Ag2PdS2 (space group Cmc2_1, no. 36) by hybrid DFT (HSE06) (remark: doubtful: it relaxed to a cell whose proportions differ from the given one's by over 8%) => computed band gap 1.1 eV
Cu2HgZrSe2Te2 (space group Fmm2, no. 42) by hybrid DFT (HSE06) => computed band gap 1.0 eV
PtZrSe3Te (space group P3m1, no. 156), cell parameters taken from HfZrSe3Te by hybrid DFT (HSE06) => computed band gap 0.0 eV
LaNi2Sn (space group R-3m, no. 166) by MS-PBEl => computed band gap 0.0 eV
MgYSn2 (space group P4/mmm, no. 123) by HISS => computed band gap 0.0 eV
Sn2Pb2STe2Se (space group Pm) by DD-r2SCANH => computed band gap 1.1 eV
CaCd2In (space group Fm-3m, no. 225) by r2SCAN-L => computed band gap 0.0 eV
HfNi2Si2 (space group Fmmm) by hybrid DFT (HSE06) => computed band gap 0.0 eV